Calculated properties

gaseous Mo(iPrCp)H2, name: dihydrido(isopropylcyclopentadienyl)molybdenum by ωB97M-V//ωB97X-D3(BJ) -> Mo 4d share of the orbital emptied by vertical ionization 78 %, H 1s share of the orbital emptied by vertical ionization 10 %, C 2p share of the orbital emptied by vertical ionization 7 %, root-mean-square radius of the orbital emptied by vertical ionization 1.4 Å
amorphous Si3N4 surface with 4.3 NH2 nm⁻² and 4.3 NH nm⁻², reaction RuO4 → RuO4* (in which the surface's Si-N bond parts) at a full inhibitor layer of butylamine (bound by BuNH2 → C4H11N*; 1.7 per nm²), lateral cell area: 1.16 nm² by HSE06-D3(BJ)//r2SCAN+rVV10 (remark: not checked against measurements; from a constrained structure, not a true saddle; its edge-sharing tetrahedra may be unusually reactive; one patch of a glass that a learned potential made; the slab has a lower form) -> transition-state energy (relative to the separated reactants) 2.56 eV, shift of the transition-state energy by the inhibitor (inhibited less uninhibited surface, each at its best site) 2.00 eV
fluorinated α-Al2O3(0001) with 15.3 F/nm², ligand transfer F* + AlCl(CH3)2 → Cl* + AlF(CH3)2, which hands Cl to a top Al atom (originally bonded to 3 O and 3 F; already with 2 Cl in place of as many F), lateral cell area of 1.37 nm² by transition-state theory on r2SCAN+rVV10 (remark: this method missed its lab check on barriers; a lower path may exist; a surface atom is also pulled from its site; the products lie above the transition state) -> log10 of the rate of crossing the barrier in s⁻¹ (from the gas at 1 Torr, per free site, 150 °C) -14.4, log10 of the rate of crossing the barrier in s⁻¹ (from the gas at 1 Torr, per free site, 250 °C) -11.7, log10 of the rate of crossing the barrier in s⁻¹ (from the gas at 1 Torr, per free site, 350 °C) -9.8, log10 of the rate constant of crossing the barrier in s⁻¹ (from the adsorbed state, 150 °C) -6.3, log10 of the rate constant of crossing the barrier in s⁻¹ (from the adsorbed state, 250 °C) -2.8, log10 of the rate constant of crossing the barrier in s⁻¹ (from the adsorbed state, 350 °C) -0.4
SiMe3(NEt2) adsorbed on dried amorphous SiO2, with strained, exposed Si and 1.4 free OH per nm², coverage 0.69 per nm², intact by r2SCAN+rVV10 (remark: this method missed its lab check; one small patch, and a learned potential made the glass; the surface is metastable, as it has a lower form) -> adsorption energy (negative if bound) -1.68 eV
amorphous ternary oxide containing indium and gallium in a mole ratio of 1 to 2, Ga atom (bonded to 5 O at 1.86 to 2.08 Å), pristine, quenched model 2 by LAK on r2SCAN geometries (remark: such values missed their lab check; a learned potential made the glass) -> quadrupole coupling C_Q of ⁷¹Ga -15.7 MHz
cleavage of free YBr2(NH2)⁺ into YBr2 and NH2 with the charge remaining on YBr2 by ωB97M-V//ωB97X-D3(BJ) (remark: not checked against measurements) -> dissociation energy at 0 K 1.84 eV
second transition state in the aqueous oxidation of the Ga-N bond of GaCl2(H2O)-NH2 (a cluster model of GaN) by H2O2, 3 further explicit waters, etchant at 1 mol/L, multistep oxidation; at this point: Ga-O forms, N-O forms, Ga-N breaks and O-O breaks by ωB97M-V/SMD//B3LYP-D4 (remark: probably too high, as this functional overestimates saddles with a long O-O bond) -> intrinsic atomic orbital charge on the central Ga 1.06 e, intrinsic atomic orbital charge on the leaving N -0.75 e, Ga-O Wiberg bond order (forming bond) 0.35
an isolated pair of neutral Fe and Tl atoms, lowest electronic state found, spin-unrestricted by scalar-relativistic r2SCAN (remark: spin-contaminated, so the true ground state's may differ) -> net number of unpaired spins (0.9 Å apart) 1, net number of unpaired spins (1.3 Å apart) 1, net number of unpaired spins (1.4 Å apart) 1, net number of unpaired spins (1.5 Å apart) 1, net number of unpaired spins (1.6 Å apart) 3, net number of unpaired spins (1.8 Å apart) 3
cubic W (tungsten) in Im-3m, unsupported (110) film with a thickness of 2.92 nm, made, 13-layer slab at 300 K, current in the [001] direction by PBEsol + non-self-consistent spin-orbit coupling on rescaled r2SCAN geometries (remark: not checked against measurements) -> ballistic conductance per width 36.4 G₀/nm, ballistic conductance per cross-sectional area 0.973 ×10¹⁵ S/m², ratio to the bulk's ballistic conductance per area 1.09, ratio to the bulk's conductivity (at the same constant relaxation time) 0.958
Ge(100)-(2×1), with one H on each dimer atom, Mo atom (in ClMoO2; bonded to 2 O and Cl, and to Ge of the surface) of the adsorbed product of the step Ge-H* + MoO2Cl2 → Ge-MoO2Cl* + HCl, coverage 0.78 per nm² by HSE06 ΔSCF on r2SCAN+rVV10 geometries (remark: its lab check passed, but had no case like this; its calibration, in a metal, may not carry over; the product may have lower forms; less sure, as electrons probably drifted into a level that the hole pulls down; less sure for a transition metal in a compound) -> core-level Mo 3d5/2 binding energy (from the vacuum level of the adsorbate-free surface, calibrated to one measured line) 235.75 eV
atomistic model 3 of SiO2 on the (001) surface of silicon, Si atom (bonded to 4 Si at 2.34 to 2.37 Å; 3.9 Å from the defect's centre; 8.8 Å into the Si from the interface) at a Si vacancy (charge 0; 8.8 Å into the Si from the interface) in a stack by PBEsol ΔSCF on HSE06 geometries (remark: atoms' shifts narrowly missed their lab check; one small model of the interface; the frozen core made Si's shifts 12% too large in test molecules) -> core-level Si 2p binding-energy shift (relative to the mean line inside the Si without the defect) -0.09 eV, initial-state part of the Si 2p shift (relative to the mean line inside the Si without the defect) -0.03 eV, final-state (screening) part of the Si 2p shift (relative to the mean line inside the Si without the defect) -0.06 eV
hcp-Ru asymmetric 70° (10 -6 -4 1)/(8 -6 -2 -9) grain boundary with S impurities, most stable arrangement found, 7.94 solute atoms per nm² by PBEsol + Landauer transport (remark: the same calculation in r2SCAN missed its lab check on pure metals' clean boundaries; the solute changed the boundary's structure; a lower structure may exist) -> specific resistance added to the clean boundary's 0.367 fΩ m², specific resistance 1.13 fΩ m², mean electron reflection probability (incident from the (10 -6 -4 1) grain) 61.6 %, mean electron reflection probability (incident from the (8 -6 -2 -9) grain) 66.3 %, Landauer conductance per area 0.5660 ×10¹⁵ S/m²
product complex for the gas-phase protonolysis reaction RhCl(PF3)2 + HI → RhI(PF3)2 + HCl, singlet state by r2SCAN-D4//ωB97X-D3(BJ) (remark: not checked against measurements) -> enthalpy at 298 K relative to the separated reactants -100.8 kJ/mol
Si dangling bond (backed by one Ge, one O and one Si) near the interface of HfO2/SiO2 on Si0.75Ge0.25(001) strained to Si, 0.6 Å into the Si0.75Ge0.25 from interface 1, the upper (001) face of Si0.75Ge0.25 against SiO2, total charge +1, reaction: Si-H → bare Si + H in a nearby bond by HSE06 hybrid DFT (remark: one path at one site in one model; this method missed its lab check) -> reverse barrier 0.79 eV
Ga–P bond cleavage in GaCl2(H2O)-PH2 (a cluster model of GaP) by HBr in aqueous solution, via initial addition of the incoming ligand to the metal, 1 M etchant as a preformed complex, 3 added explicit waters by ωB97M-V/SMD//B3LYP-D4 (remark: this method missed its lab check; includes the metal's uptake of water; the metal may hold too few waters) -> electronic energy of the reactant complex relative to the separated reactants -44.8 kJ/mol, electronic energy of the first transition state relative to the separated reactants (H transfer) -3.0 kJ/mol, electronic energy of the first intermediate relative to the separated reactants (with the bond whole and no new group other than water on the metal) -39.5 kJ/mol, electronic energy of the second transition state relative to the separated reactants (Ga-Br forms) -33.7 kJ/mol, electronic energy of the second intermediate relative to the separated reactants (with the bond whole and a new group other than water on the metal) -60.2 kJ/mol, electronic energy of the third transition state relative to the separated reactants (Ga-P breaks) -59.7 kJ/mol
cubic NiAl (nickel monoaluminide) in Pm-3m, Pd substituting for Al at the (112) antiphase boundary, rigid-body shift (1/2)[11-1] by PBEsol on r2SCAN geometries (remark: not checked against measurements) -> segregation energy (on the site nearest the fault plane, negative if bound) -0.665 eV
reaction Mo(N(CH3)2)* + H* → Mo* + HN(CH3)2* on Si-terminated tetragonal MoSi2(112) by optB88-vdW//rev-vdW-DF2 (remark: this method puts whole depositions too far uphill) -> reaction energy (each species adsorbed separately) 0.73 eV
cubic C (carbon) in Fd-3m, C–H defect pair (C_i–H_i), energetically preferred configuration in each charge state by HSE06 hybrid DFT -> change in formation energy at a hydrostatic volume change of -1.5% (charge 0) 557 meV, change in formation energy at a hydrostatic volume change of +1.5% (charge 0) -544 meV, change in formation energy at -2% biaxial strain in the (001) plane in the most favourable orientation (charge 0) 609 meV, change in formation energy at +2% biaxial strain in the (001) plane in the most favourable orientation (charge 0) -1602 meV, change in formation energy at -1% strain under uniaxial stress along [110] in the most favourable orientation (charge 0) 144 meV, change in formation energy at +1% strain under uniaxial stress along [110] in the most favourable orientation (charge 0) -428 meV
cyclo[CH2CH2CH2CHCHCH] ring on Si-terminated WSi2(112) (tetragonal phase) by rev-vdW-DF2 -> shortest bond from adsorbate C to surface Si 1.96 Å, longest C-C bond length within the adsorbate 1.53 Å
cubic AlLa3 in Pm-3m, r2SCAN-relaxed structure by HSE06 hybrid DFT (remark: the lattice has imaginary phonons at 295 K in one or more functionals) -> product ρλ of resistivity and mean free path (constant mean free path) 11.7 ×10⁻¹⁶ Ω m²
β-silicon carbide, Au incorporated on the Si sublattice (Au_Si), neutral defect with 3 unpaired electrons, concentration 1 × 10²⁰ cm⁻³ by HSE06 (partly with r2SCAN force constants) + T-matrix and Boltzmann transport (remark: the same calculation in r2SCAN missed its lab check; leaves out scattering by the defect's spin or reorientation; from a small supercell, whose images affect the defect strongly) -> mean phonon-defect scattering rate from the force-constant change alone (2 THz) 0.076 ns⁻¹, mean phonon-defect scattering rate from the force-constant change alone (3 THz) 0.44 ns⁻¹, mean phonon-defect scattering rate from the force-constant change alone (4 THz) 1.8 ns⁻¹, mean phonon-defect scattering rate from the force-constant change alone (6 THz) 30 ns⁻¹, mean phonon-defect scattering rate from the force-constant change alone (8 THz) 140 ns⁻¹, mean phonon-defect scattering rate from the force-constant change alone (12 THz) 82 ns⁻¹
orthorhombic RhSi (rhodium silicide) in Pnma by PBEsol + Boltzmann transport (remark: the same calculation in r2SCAN missed its lab check) -> electron mean free path at 295 K, as ρλ over the phonon-limited resistivity (along a) 4.09 nm, electron mean free path at 295 K, as ρλ over the phonon-limited resistivity (along b) 6.02 nm, electron mean free path at 295 K, as ρλ over the phonon-limited resistivity (along c) 4.69 nm, current-weighted electron mean free path at 295 K (along a) 4.83 nm, current-weighted electron mean free path at 295 K (along b) 7.92 nm, current-weighted electron mean free path at 295 K (along c) 5.13 nm
gas-phase reaction ReCp(CO)2(py) → ReCp(CO)2 + pyridine, py: pyridine by CCSD(T)//PBE0-D3(BJ) (remark: not checked against measurements) -> bond dissociation enthalpy at 298 K 191.1 kJ/mol
ZrO2:Sc (Pca2₁, 6.25% cation-site substitution, 1.56% of O sites vacant for charge balance), (001)-oriented film at -3% biaxial strain, single Zr30Sc2O63 special quasirandom structure, lowest unconstrained polarization-switching path found for 32 formula units by r2SCAN meta-GGA (remark: not checked against measurements; the path passes a structure below both polar states) -> switching barrier 22.2 meV per formula unit